DFT results

* amorphous InGaZnO4, In atom (bonded to 6 O; 3.62 Å from the defect) at interstitial H (charge -1; as H on metal; nearest metals Zn at 1.7 Å, Ga at 1.7 Å, Ga at 3.1 Å, In at 3.4 Å and In at 3.4 Å): r2SCAN (remark: not checked against measurements; a learned potential made the glass; usually not the lowest form at this charge; includes a lasting rearrangement of the glass; without the cell's charged background, about 0.2 eV higher per unit of positive charge; with the core hole its sign may differ) initial-state contribution to the In 1s binding energy shift from the average over In atoms in the defect-free film -0.21 eV, initial-state In 1s core-level binding energy shift relative to the same atom in the defect-free structure 0.00 eV